DFT results

* an O vacancy near the interface of Al2O3 on Al0.25Ga0.75N(0001), 1.7 Å into the amorphous Al2O3 from interface 2, the N face, (000-1), of Al0.25Ga0.75N against Al2O3, total charge +1, reaction: H in the O vacancy → the vacancy + H on a nearby anion: r²SCAN (remark: one path at one site in one model; a higher saddle may be missing; not checked against measurements) forward reaction barrier 3.36 eV
* C_3≡Si• defect near the interface of SiO<sub>2</sub> on the polar faces of 4H-SiC, 0.8 Å into the 4H-SiC from interface 1, the Si face, (0001), of 4H-SiC against SiO2, total charge 0, reaction: Si-F → bare Si + F in a nearby bond: HISS (remark: one path at one site in one model; the bonds that change differ from those named; not checked against measurements) forward reaction barrier 2.10 eV, reverse energy barrier 0.33 eV, reaction energy (negative = exothermic) 1.77 eV
* an O vacancy near the interface of amorphous ZrO2 on amorphous Al2O3, 5.2 Å into the amorphous Al2O3 from interface 1, total charge +2, reaction: H in the O vacancy + H on a nearby anion → the vacancy + H2: HSE06 (remark: one path at one site in one model; not checked against measurements) forward reaction barrier 1.04 eV
* an O vacancy near the interface of SiO2 on the polar faces of GaN, 6.1 Å into the amorphous SiO2 from interface 1, the Ga face, (0001), of GaN against SiO2, total charge 0, reaction: Si-Si + a free H atom → Si• + H-Si, or a bridge of H: r²SCAN+rVV10 (remark: one path at one site in one model; the start was held apart, and is no minimum; a doubtful saddle; no saddle lies above both ends; not checked against measurements) forward reaction barrier 0.00 eV
* SiO<sub>2</sub> layer on Si<sub>0.75</sub>Ge<sub>0.25</sub>(001) strained to match silicon in-plane, Si dangling bond (backed by two Si and one Ge, a centre of the Pb family) near the interface, 0.9 Å into the Si0.75Ge0.25 from interface 1, total charge 0, reaction: Si• + H2S → Si-SH + H: RPBE (remark: one path at one site in one model; the released atom ends up bonded, not free; not checked against measurements) forward reaction barrier 0.31 eV, reverse energy barrier 0.72 eV, reaction energy (negative = exothermic) -0.41 eV
* V_O near the orthorhombic HfO<sub>2</sub>(100)/amorphous SiO<sub>2</sub> interface, 5.8 Å into the orthorhombic HfO2 from interface 1, total charge 0, reaction: among the atoms of the O vacancy + H2, a step that breaks Hf-H and forms Hf-H and Hf-H: RPBE (remark: one path at one site in one model; a more direct path may be much lower; the start was held apart, and is no minimum; a doubtful saddle; no saddle lies above both ends; not checked against measurements) forward reaction barrier 0.00 eV
* dangling bond of Si3≡Si• type near the Si(001)/SiO<sub>2</sub> interface, 0.7 Å into the Si from interface 2, total charge 0, reaction: Si-H → bare Si + H in a nearby bond: HSE06 (remark: one path at one site in one model; this method missed its lab check) forward reaction barrier 2.33 eV
* V_O near the orthorhombic Hf<sub>0.5</sub>Zr<sub>0.5</sub>O<sub>2</sub>(100)/amorphous Al<sub>2</sub>O<sub>3</sub> interface, 2.3 Å into the amorphous Al2O3 from interface 1, total charge +1, reaction: H in the O vacancy → the vacancy + H on a nearby anion: r²SCAN (remark: one path at one site in one model; not checked against measurements) forward reaction barrier 3.43 eV